DFT results

## fluorinated α-Al2O3(0001), with 10.2 F per nm², top Al atom (originally bonded to 3 F and 3 O) carrying 3 CH3 (the surface has 3 F fewer), in a rebuilt form of the surface, 1.37 nm² cell
r2SCAN+rVV10 results
remark: a state may be metastable; the starting site has a lower form; the surface has many rebuilt forms, and lower ones may exist
Al Bader charge: 2.43 e
summed ligand Bader charge: -2.28 e
Δz of the Al atom (positive outward): 0.58 Å
length of the shortest bond between Al and a surface atom: 1.83 Å
number of surface bonds retained by the Al atom: 1

## GaAs in F-43m, interstitial H at the Ga core of the 30° Shockley partial, Burgers vector 1/6⟨112⟩, line along ⟨110⟩, glide plane (111), core structure: glide set, with its core atoms paired along the line, one defect per 16.0 Å of line
DFT-r2SCAN results
remark: not checked against measurements
charge transition level ε(+1/-1) in the bulk, relative to the VBM: 0.70 eV

## ferroelectric orthorhombic HfO2, interstitial S diffusion, path: the lowest for long-range travel along one line, charge -2
DFT-r2SCAN results
remark: a rival form or path lies close; not checked against measurements
ΔP_min, lowest principal value of the transition-state elastic dipole tensor less the orientational average of the ground-state one (P > 0 for expansion): -10.9 eV
ΔP_2 (ΔP_1 ≤ ΔP_2 ≤ ΔP_3), principal values of the saddle-point elastic dipole minus the orientation-averaged ground-state dipole, positive = expansive: 0.5 eV
largest principal value of the saddle-point elastic dipole tensor relative to the orientationally averaged ground-state dipole tensor (positive for lattice expansion): 7.0 eV

## free pair of neutral aluminum and silver atoms, lowest state found, E(AB) − E(A) − E(B)
scalar-relativistic Hartree-Fock results
remark: not checked against measurements
interaction energy ΔE_int at 0.2 Å: 10970.0 eV
interaction energy ΔE_int at 0.25 Å: 6734.3 eV
interaction energy ΔE_int at 0.3 Å: 4442.0 eV
interaction energy ΔE_int at 0.35 Å: 3102.2 eV
interaction energy ΔE_int at 0.4 Å: 2208.6 eV
interaction energy ΔE_int at 0.45 Å: 1584.6 eV

## fcc Rh, Nb–vacancy pair (VRh–NbRh), in the lowest-lying minimum on its diffusion path
DFT-r2SCAN results
remark: a rival form or path lies close; the same calculation in PBEsol missed its lab check
relaxation volume: -1.6 Å³

## slab model of the orthorhombic Pca21 ZrO2 (101) surface (free-standing, 8 cation layers), polar direction c, 37 Å² surface cell with 1 H⁺ attached to the negative face and 1 NH2⁻ to the positive face
r2SCAN+rVV10 results
remark: not checked against measurements
layer-resolved ECoN, cation layer 1 from the positive (P+) polar surface: 5.3
layer-resolved ECoN, cation layer 2 from the positive (P+) polar surface: 6.4
layer-resolved ECoN, cation layer 3 from the positive (P+) polar surface: 6.8
layer-resolved ECoN, cation layer 4 from the positive (P+) polar surface: 6.7
layer-resolved ECoN, cation layer 5 from the positive (P+) polar surface: 6.7
layer-resolved ECoN, cation layer 6 from the positive (P+) polar surface: 6.8

## zinc-blende InP, Sn atom occupying an In lattice site (SnIn), N_defect = 1e20 cm^-3, charge state +1, free-carrier scattering omitted
PBEsol (partly with r2SCAN force constants) + T-matrix and Boltzmann transport results
remark: the same calculation in r2SCAN missed its lab check on dopants that give free carriers; the defect's scattering is probably a little low
relative reduction in κ_ph (300 K): 17 %
increase in thermal resistivity at room temperature: 4.1 m K/kW

## clean (111) surface of copper, surface Cu atom (bonded to 9 Cu, and to S of the adsorbate; 0.1 Å above the adsorbate-free surface's top heavy atom; one of 3 alike) beside intact adsorbed SH, adsorbed at a surface density of 1.14 × 10¹⁴ per cm²
r2SCAN on r2SCAN+rVV10 geometries results
ground-state Bader charge of Cu: 0.11 e
Bader charge on Cu in the core-hole state, including the charge of the hole: 0.61 e
range of initial-state Cu 2p3/2 core-level shifts among like atoms (max − min): 0.26 eV

## tetragonal (P42/nmc) ZrO2 with Ce on 6.25% of the cation sites, clamped to the polar phase's (001) plane at -3% biaxial strain, in its own lowest orientation, one quasi-random Zr30Ce2O64 cell
r2SCAN+rVV10 results
remark: not checked against measurements
average ion-clamped dielectric constant ε_∞: 5.22

## SiMe3(OMe) adsorbed on bare Si(100), with buckled dimers (p(2×2)), coverage 0.85 per nm², reacted: split into SiC3H9O (on Si) and CH3 (on Si), 1 C-O bond opened
r2SCAN+rVV10 results
remark: this method missed its lab check; other products may be lower
energy of reactive adsorption from the gas phase, negative for exothermic adsorption: -4.30 eV

## SnBr3 + H⁻ channel of DEA to gaseous SnHBr3
CCSD(T)//ωB97X-D3(BJ) results
remark: not checked against measurements
thermodynamic energy threshold E_thr at 0 K: 2.14 eV

## bond scission in SiBrCl2* yielding SiBrCl* + Cl* on hexagonal MoSi2(10-11) terminated by Si atoms
rev-vdW-DF2 results
remark: the surface itself rearranges
breaking Si-Cl bond distance at the TS: 2.81 Å
ν_imag of the transition state (magnitude, slab frozen): 118 cm^-1
q_ads(TS), net Bader charge: -0.69 e
zero-point energy contribution to the forward activation barrier: -0.03 eV

## supported cluster of 2 platinum atoms on bare β-Si3N4(0001), lowest-energy structure found, unreacted with the surface
r2SCAN+rVV10 results
remark: this method missed its lab check; the surface is metastable, as it has a lower form
energy gain per atom on clustering of isolated adatoms (positive if clustering is favorable): 0.22 eV
E_(N−1) + E_1 − E_N (adsorbed clusters and isolated adatom): 0.45 eV
formation energy per atom with respect to bulk metal: 0.29 eV
E_b/n relative to isolated gas-phase atoms (positive = bound): 5.82 eV

## Y_Hf substitutional defect in the Ti3AlC(001)/m-HfO2(001)/Ti3AlC(001) heterostructure, 2.9 Å from the electrode's outer plane at interface 1, at a site bonded to 6 O, 7.5×10¹³ per cm²
DFT-PBEsol results
remark: one site in one model
number of electrons transferred from the defect to the electrode (Bader): -0.10
Bader charge on Y: 2.09 e

## amorphous MoO3 with 4.1 OH per nm² (a model of molybdenum's native oxide) versus amorphous SiO2 with 4.1 OH per nm², initial uptake of MoCl5 after the inhibitor 3-hexyne (100 Pa; a full layer wherever it stays), precursor at 10 Pa
transition-state theory on r2SCAN+rVV10 (no better than guessing on published processes) results
remark: this method missed its lab check on sticking probabilities; first steps on ideal surfaces, not a film's selectivity; one patch of a glass that a learned potential made; the limits are for a further step that takes 1 s or no time; the slab has a lower form; this approach missed its lab check on selectivity; uptake on SiO2 may be too low; uptake on oxidised Mo is rough
lower limit of log10 of the uptake rate on oxidised Mo over that on SiO2 at 250 °C: -2.4
lower limit of log10 of the uptake rate on oxidised Mo over that on SiO2 at 400 °C: -2.6
lower limit of log10 of the uptake rate on oxidised Mo over that on SiO2 at 550 °C: -1.0
upper limit of log10 of the uptake rate on oxidised Mo over that on SiO2 at 250 °C: 1.0
upper limit of log10 of the uptake rate on oxidised Mo over that on SiO2 at 400 °C: 1.7
upper limit of log10 of the uptake rate on oxidised Mo over that on SiO2 at 550 °C: 1.5

## Ru in P6_3/mmc, freestanding 1.17 nm thick membrane with (10-10) surface orientation, made, 10 atomic layers, both surfaces Ru-terminated and cleaved 0.78 Å above the next layer, T = 300 K, transport along [1-210]
DFT-r2SCAN results
remark: not checked against measurements; magnetic here, unlike the bulk, perhaps spuriously; functionals differ widely on its moments
G_ball/W: 20.8 G₀/nm
ballistic conductance per unit area: 1.38 ×10¹⁵ S/m²
ballistic conductance per unit area normalised by its bulk value: 0.944
fraction of bulk conductivity at the same constant scattering time: 0.729
majority-spin ballistic conductance fraction G_maj/(G_maj + G_min): 53 %

## fluorinated wz-ZnO(10-10), 11.9 F nm⁻², ligand transfer F* + AlCl2(CH3) → Cl* + AlFCl(CH3), which hands Cl to a top Zn atom (originally bonded to 4 F and 1 O), lateral cell area of 1.34 nm²
r2SCAN+rVV10 results
remark: the surface is metastable, as it has a lower form
net Bader charge on the reacting Zn atom at the saddle point: 1.43 e
net Bader charge on the reacting F atom at the saddle point: -0.88 e
net Bader charge on the reacting Al atom at the saddle point: 2.46 e
net Bader charge on the reacting Cl atom at the saddle point: -0.68 e

## homoepitaxial Ag adatom on Ag(111) under 1.5% biaxial compressive strain
RPBE results
remark: the same calculation in r2SCAN+rVV10 missed its lab check on metal adatoms
adsorption energy relative to the free atom (negative = bound): -1.479 eV

## W-substituted SnO2 (P42/mnm, Sn-site dopant fraction x = 4.17%, N_W = 1.1×10²¹ cm⁻³), neutral dopants in a periodic supercell, undoped r2SCAN lattice parameters, without SOC
DFT-r2SCAN results
remark: the same calculation in HSE06 missed its lab check; dopant states pin the Fermi level, so the carrier count is an estimate
conductivity effective mass along c (pristine host, rigid-band model, same electron density): 0.332 m0
free-carrier optical mass for light polarized perpendicular to c (rigid-band host, equal electron concentration): 0.405 m0

## Si0.5Ge0.5(001) 2×1 surface with spectator H adatoms away from the reaction site, its in-plane lattice fixed to that of Si (−2.0% strain), reaction Ge2H6(g) → GeH3* + GeH3* (dissociative adsorption) at the two atoms of one dimer (bare Ge and bare Ge), 2.36 nm² slab cell
r2SCAN+rVV10 results
remark: this method missed its lab check on barriers; one random arrangement of the alloy; other bonds change too; the product isn't quite the equation's
reverse barrier height E_b,rev: 1.21 eV

## gas-phase reaction InMe2(NMe2) → InMe2 + NMe2
CCSD(T)//PBE0-D3(BJ) results
remark: not checked against measurements
bond strength as the dissociation enthalpy at T = 298 K: 272.4 kJ/mol

## bare tungsten(110), reaction Hf(NEtMe)4 → C12H31HfN4* + H* (by C-H scission; Hf(NEtMe)4 = tetrakis(ethylmethylamido)hafnium) at a full inhibitor layer of acetylacetone (enol) (bound by Hacac → C5H7O2* + ½ H2; 2.7 per nm²), lateral cell area: 1.48 nm²
optB88-vdW//r2SCAN+rVV10 results
remark: not checked against measurements; a product has no bond to the surface, and might desorb
reaction energy from the separated reactants to the adsorbed products: -0.24 eV

## low-density amorphous InGaZnO4 (4.75 g/cm³), O atom (neighbours Ga at 1.83 Å (which has 4 O), Ga at 1.87 Å (4 O), Zn at 2.02 Å (4 O); 2.53 Å from the defect) at an O vacancy holding one H (charge -1; as H on metal; the missing O was bonded to 2 In and 1 Zn; nearest metals In at 2.1 Å, In at 2.1 Å, Zn at 2.2 Å, Zn at 2.7 Å and Zn at 3.6 Å)
LAK ΔSCF on r2SCAN geometries results
remark: not checked against measurements; a learned potential made the glass; metals trap two of the electrons, and in HSE06 such forms are almost never as stable as charge +1; without the cell's charged background, about 0.2 eV higher per unit of positive charge
O 1s BE shift vs. mean O BE of the defect-free film: -0.09 eV

## α-cristobalite SiO2(101) with 4.9 OCH3 per nm², band of the umbrella of CH3 bonded to O (mixed with the antisymmetric deformation of CH3 bonded to O; 8 modes per cell), 1.6 nm² cell
r2SCAN+rVV10 results
remark: such values missed their lab check in r2SCAN+rVV10
intensity-weighted centroid of the harmonic frequencies: 1472 cm^-1
harmonic frequency with H replaced by D: 1112 cm^-1